Computed values

## In1 Pd1 Pt2 (I-4m2)
DFT-r2SCAN results
volume-specific absorption cross-section σ_abs/V of a small sphere in H₂O (400–700 nm): 16 μm²/μm³
volume-specific absorption cross-section σ_abs/V of a small sphere in H₂O (700–1350 nm): 4.6 μm²/μm³

## Hf1 Nb2 Te2 (I4/mmm)
r²SCAN+rVV10 results
volume-specific absorption cross-section σ_abs/V of a small sphere in H₂O (400–700 nm): 12 μm²/μm³
volume-specific absorption cross-section σ_abs/V of a small sphere in H₂O (700–1350 nm): 7.3 μm²/μm³

## ordered YAs0.25P0.75 (Cmmm)
DFT-r2SCAN results
volume-specific absorption cross-section σ_abs/V of a small sphere in H₂O (400–700 nm): 12 μm²/μm³
volume-specific absorption cross-section σ_abs/V of a small sphere in H₂O (700–1350 nm): 4.0 μm²/μm³

## Ni3 Rh1 W1 (P2_1/m)
DFT-r2SCAN results
volume-specific absorption cross-section σ_abs/V of a small sphere in H₂O (400–700 nm): 7.8 μm²/μm³
volume-specific absorption cross-section σ_abs/V of a small sphere in H₂O (700–1350 nm): 3.1 μm²/μm³

## La2 Pt5 Si1 (Imm2)
DFT-r2SCAN results
volume-specific absorption cross-section σ_abs/V of a small sphere in H₂O (400–700 nm): 17 μm²/μm³
volume-specific absorption cross-section σ_abs/V of a small sphere in H₂O (700–1350 nm): 4.7 μm²/μm³

## In2 Sc1 Zr9 (P4/mmm)
DFT-r2SCAN results
volume-specific absorption cross-section σ_abs/V of a small sphere in H₂O (400–700 nm): 15 μm²/μm³
volume-specific absorption cross-section σ_abs/V of a small sphere in H₂O (700–1350 nm): 4.1 μm²/μm³

## Au1 Ba1 Ga1 Zn2 (Imm2)
DFT-r2SCAN results
volume-specific absorption cross-section σ_abs/V of a small sphere in H₂O (400–700 nm): 24 μm²/μm³
volume-specific absorption cross-section σ_abs/V of a small sphere in H₂O (700–1350 nm): 4.2 μm²/μm³

## Pd2 Sr5 Zn5 (C2/m)
DFT-r2SCAN results
volume-specific absorption cross-section σ_abs/V of a small sphere in H₂O (400–700 nm): 36 μm²/μm³
volume-specific absorption cross-section σ_abs/V of a small sphere in H₂O (700–1350 nm): 5.7 μm²/μm³

## Cu2 Ni1 Sn4 (C2/m)
DFT-r2SCAN results
volume-specific absorption cross-section σ_abs/V of a small sphere in H₂O (400–700 nm): 11 μm²/μm³
volume-specific absorption cross-section σ_abs/V of a small sphere in H₂O (700–1350 nm): 3.1 μm²/μm³

## Ga3 Ru4 Sc2 (C2/m)
DFT-r2SCAN results
volume-specific absorption cross-section σ_abs/V of a small sphere in H₂O (400–700 nm): 12 μm²/μm³
volume-specific absorption cross-section σ_abs/V of a small sphere in H₂O (700–1350 nm): 4.2 μm²/μm³

## Ir4Sn3Ge (Pm)
DFT-r2SCAN results
volume-specific absorption cross-section σ_abs/V of a small sphere in H₂O (400–700 nm): 17 μm²/μm³
volume-specific absorption cross-section σ_abs/V of a small sphere in H₂O (700–1350 nm): 6.0 μm²/μm³

## Ge1 Ti2 (P6_3/mmc)
DFT-r2SCAN results
volume-specific absorption cross-section σ_abs/V of a small sphere in H₂O (400–700 nm): 14 μm²/μm³
volume-specific absorption cross-section σ_abs/V of a small sphere in H₂O (700–1350 nm): 4.6 μm²/μm³

## Pd1 Pt4 Y1 (F-43m)
DFT-r2SCAN results
volume-specific absorption cross-section σ_abs/V of a small sphere in H₂O (400–700 nm): 14 μm²/μm³
volume-specific absorption cross-section σ_abs/V of a small sphere in H₂O (700–1350 nm): 4.2 μm²/μm³

## Mo5 W1 (C2/m)
DFT-r2SCAN results
volume-specific absorption cross-section σ_abs/V of a small sphere in H₂O (400–700 nm): 9.0 μm²/μm³
volume-specific absorption cross-section σ_abs/V of a small sphere in H₂O (700–1350 nm): 4.7 μm²/μm³

## Nb1 Ta2 Ti1 (F-43m)
DFT-r2SCAN results
volume-specific absorption cross-section σ_abs/V of a small sphere in H₂O (400–700 nm): 16 μm²/μm³
volume-specific absorption cross-section σ_abs/V of a small sphere in H₂O (700–1350 nm): 4.9 μm²/μm³

## O1 Pb1 Yb3 (Pm-3m)
DFT-r2SCAN results
volume-specific absorption cross-section σ_abs/V of a small sphere in H₂O (400–700 nm): 15 μm²/μm³
volume-specific absorption cross-section σ_abs/V of a small sphere in H₂O (700–1350 nm): 5.3 μm²/μm³

## Ag1 Bi4 Te7 (P-3m1)
r²SCAN+rVV10 results
volume-specific absorption cross-section σ_abs/V of a small sphere in H₂O (400–700 nm): 6.6 μm²/μm³
volume-specific absorption cross-section σ_abs/V of a small sphere in H₂O (700–1350 nm): 1.5 μm²/μm³

## Au1 Ca2 Cu1 (Amm2)
DFT-r2SCAN results
volume-specific absorption cross-section σ_abs/V of a small sphere in H₂O (400–700 nm): 34 μm²/μm³
volume-specific absorption cross-section σ_abs/V of a small sphere in H₂O (700–1350 nm): 7.1 μm²/μm³

## Al1 Ge3 La2 Zn4 (P-4m2)
DFT-r2SCAN results
volume-specific absorption cross-section σ_abs/V of a small sphere in H₂O (400–700 nm): 12 μm²/μm³
volume-specific absorption cross-section σ_abs/V of a small sphere in H₂O (700–1350 nm): 4.6 μm²/μm³

## Ga4 La2 Pd1 Pt3 (P-4m2)
DFT-r2SCAN results
volume-specific absorption cross-section σ_abs/V of a small sphere in H₂O (400–700 nm): 24 μm²/μm³
volume-specific absorption cross-section σ_abs/V of a small sphere in H₂O (700–1350 nm): 5.8 μm²/μm³

## Co3 Pt1 Sc4 (R-3m)
DFT-r2SCAN results
volume-specific absorption cross-section σ_abs/V of a small sphere in H₂O (400–700 nm): 13 μm²/μm³
volume-specific absorption cross-section σ_abs/V of a small sphere in H₂O (700–1350 nm): 6.3 μm²/μm³

## Ag1 Ga1 La4 O1 (Cmcm)
DFT-r2SCAN results
volume-specific absorption cross-section σ_abs/V of a small sphere in H₂O (400–700 nm): 22 μm²/μm³
volume-specific absorption cross-section σ_abs/V of a small sphere in H₂O (700–1350 nm): 5.2 μm²/μm³

## CdSnGeAsP (P1)
DFT-r2SCAN results
volume-specific absorption cross-section σ_abs/V of a small sphere in H₂O (400–700 nm): 7.1 μm²/μm³
volume-specific absorption cross-section σ_abs/V of a small sphere in H₂O (700–1350 nm): 1.8 μm²/μm³

## Pd3 Pt4 Sb1 (I4/mmm)
DFT-r2SCAN results
volume-specific absorption cross-section σ_abs/V of a small sphere in H₂O (400–700 nm): 14 μm²/μm³
volume-specific absorption cross-section σ_abs/V of a small sphere in H₂O (700–1350 nm): 3.0 μm²/μm³

## Ag1 Al3 Zn3 (P6_3/m)
DFT-r2SCAN results
volume-specific absorption cross-section σ_abs/V of a small sphere in H₂O (400–700 nm): 4.3 μm²/μm³
volume-specific absorption cross-section σ_abs/V of a small sphere in H₂O (700–1350 nm): 1.1 μm²/μm³

## Ga5 Pd3 Sr2 (Ibam)
DFT-r2SCAN results
volume-specific absorption cross-section σ_abs/V of a small sphere in H₂O (400–700 nm): 28 μm²/μm³
volume-specific absorption cross-section σ_abs/V of a small sphere in H₂O (700–1350 nm): 4.1 μm²/μm³

## Ag3 Au2 Ga1 (Pmm2)
DFT-r2SCAN results
volume-specific absorption cross-section σ_abs/V of a small sphere in H₂O (400–700 nm): 23 μm²/μm³
volume-specific absorption cross-section σ_abs/V of a small sphere in H₂O (700–1350 nm): 2.2 μm²/μm³

## As1 Si1 Te2 Y4 (P2/m)
r²SCAN+rVV10 results
volume-specific absorption cross-section σ_abs/V of a small sphere in H₂O (400–700 nm): 13 μm²/μm³
volume-specific absorption cross-section σ_abs/V of a small sphere in H₂O (700–1350 nm): 6.0 μm²/μm³

## Al1 Sr1 Zn1 (C2/m)
DFT-r2SCAN results
volume-specific absorption cross-section σ_abs/V of a small sphere in H₂O (400–700 nm): 17 μm²/μm³
volume-specific absorption cross-section σ_abs/V of a small sphere in H₂O (700–1350 nm): 5.2 μm²/μm³

## Mg4 Y1 Zn2 (Cmmm)
DFT-r2SCAN results
volume-specific absorption cross-section σ_abs/V of a small sphere in H₂O (400–700 nm): 11 μm²/μm³
volume-specific absorption cross-section σ_abs/V of a small sphere in H₂O (700–1350 nm): 4.0 μm²/μm³

## NdOs2Si2 (I4/mmm)
DFT-r2SCAN results
volume-specific absorption cross-section σ_abs/V of a small sphere in H₂O (400–700 nm): 18 μm²/μm³
volume-specific absorption cross-section σ_abs/V of a small sphere in H₂O (700–1350 nm): 9.1 μm²/μm³

## Pt1 Rh1 Si2 Zn4 (P-6m2)
DFT-r2SCAN results
volume-specific absorption cross-section σ_abs/V of a small sphere in H₂O (400–700 nm): 11 μm²/μm³
volume-specific absorption cross-section σ_abs/V of a small sphere in H₂O (700–1350 nm): 6.2 μm²/μm³